First-principles data

At the r2SCAN+rVV10 level, RbYbSe2 (R-3m) shows an energy of formation of -1.8 eV/atom.

According to DFT (r2SCAN), Rb2LiCuCl6 (Fm-3m) has an energy of formation of -1.5 eV/atom.

At the DFT (PBE) level, Rb2SiS3 (C2/m) shows an energy of formation of -1.1 eV/atom.

At the DFT (PBE) level, BaZnO2 (P3121) shows an energy of formation of -2.0 eV/atom.

According to DFT (r2SCAN), CsRbSr2F6 (Fm-3m) has an energy of formation of -3.6 eV/atom.

According to DFT (r2SCAN), Li2PrMg3Bi4 (P-3m1) has an energy of formation of -0.5 eV/atom.

At the DFT (r2SCAN) level, ordered CsHg0.5Cd0.5F3 (Fm-3m) shows an energy of formation of -2.5 eV/atom.

According to hybrid DFT (HSE06), LiRuO3 (R3c) has an energy of formation of -1.3 eV/atom.